Within PBEsol, hexagonal La2O3 (space group P-3m1) (-2% uniaxial deformation along [11-20]) is found to have a unit-cell edge length a of 3.923 Å, a length of lattice vector c of 6.071 Å, a mass per unit volume of 6.801 g/cc, an average nearest-neighbor distance ⟨d_NN⟩ of 2.405 Å, a shortest La–neighbor distance in the first coordination shell of 2.342 Å and a first-shell La bond distance (max.) of 2.776 Å. Experimentally, unstrained La2O3 (hP5, P-3m1) has a = 3.94 Å. Experimentally, unstrained La2O3 (hexagonal, P-3m1) has a density of 6.51 g/cm³ (X-ray).
Within HSE06, Cs2AuBi (space group Cmcm) (+3% equibiaxial strain in (100)) is found to have a unit-cell edge length a of 11.81 Å, a lattice constant b of 8.352 Å, a length of lattice vector c of 7.719 Å, a mass per unit volume of 5.861 g/cc, an average nearest-neighbor distance ⟨d_NN⟩ of 3.281 Å and a shortest Bi–neighbor distance in the first coordination shell of 2.760 Å.